DFT results

crystal; symmetry; system; functional; calculated bandgap energy [eV]; observed
monoclinic O5 Ta1 V1; No. 11; +3% (010) biaxial strain, out-of-plane dimension fixed; LAK; 1.95; -
α-LiH2N; I-4; -; DFT (LDA); 3.14; -
trigonal ordered InSe0.75S0.25; No. 156; -; HSE06@PBE; 1.01; -
1T-tin disulfide; -; -; HSE06@PBE; 2.05; band gap 2.1 eV (berndtite)